{"compound": "phosphorus interstitial in amorphous Hf₄₁Si₁₁N₄₈", "system": "relaxed from the largest voids, site-averaged", "method": "r²SCAN", "remark": "a learned potential made the glass", "q_Bader(P) at the energy minimum [e]": -1.59, "Bader volume of P at rest [Å³]": 24.9, "μ(P) at the equilibrium site [μB]": 0, "distance from P to its nearest neighbor at rest [angstrom]": 2.40}
{"compound": "clean Cu(111) surface", "system": "P atom (bonded to 3 F, and to Cu of the surface) of intact adsorbed PF3, coverage 1.14 × 10¹⁴ cm⁻²", "method": "r2SCAN on r2SCAN+rVV10 geometries", "ground-state Bader charge of P [e]": 2.40, "Q_Bader of P (final state, incl. core-hole charge) [e]": 2.08, "Bader electrons gained by the adsorbate upon core-hole creation (overestimates the charge transfer)": 0.92}